Simulation summary

With HSE06-D3(BJ)//r²SCAN+rVV10, we obtain for the etch step (*N)2SiF2 + H2O(g) → (*N)SiF2(OH) + *NH (H2O breaking the Si-N back bond; once the site has reacted with 1 HF; the site also has a dative bond to *NH) on a-Si3N4 surface model with 4.3 NH2 sites and 4.3 NH sites per nm² (at the Si that starts bonded to F at 1.64, F at 1.68, N at 1.86, N at 1.96 and N at 1.97 Å, whose 1.96 Å bond breaks, 1.16 nm² cell) (remark: not checked against measurements; one patch of a glass that a learned potential made; one site of one small amorphous model; the surface is metastable, as it has a lower form) an energy of adsorption before reaction (negative = favourable) of -0.68 eV.
With harmonic transition-state theory on rev-vdW-DF2, we obtain for C2* → 2 C* on the Rh(111) surface (remark: this method missed its lab check on barriers) a lg(k_fwd/s⁻¹) at 200 °C of 2.3, a lg(k_fwd/s⁻¹) at 300 °C of 4.2, a lg(k_fwd/s⁻¹) at 400 °C of 5.5 and a log10 kb (s⁻¹ per site, unit coverages) at 300 °C of -2.0.
With PBEsol + transition-state theory with r²SCAN vibrations, we obtain for Si on Rh's site paired with one Rh vacancy in Rh2Si (Pnma) (remark: the same calculation in r2SCAN missed its lab check on diffusion in compounds) a log10 of the defect diffusion coefficient along the c axis in cm²/s at 300 °C of -12.2.
With LAK on r²SCAN geometries, we obtain for an O atom (bonded to 1 In and 2 Zn; 2.63 Å from the defect) at an O vacancy holding two H (charge 0; as two H on metals; the missing O was bonded to 2 In and 2 Zn; nearest metals In at 2.1 Å, Zn at 2.2 Å, Zn at 2.3 Å, In at 2.3 Å and Zn at 3.3 Å) in amorphous In-Zn oxide (In:Zn = 2:1) (remark: such values missed their lab check; a learned potential made the glass) a ¹⁷O quadrupole coupling C_Q (eQV_zz/h) of 3.65 MHz.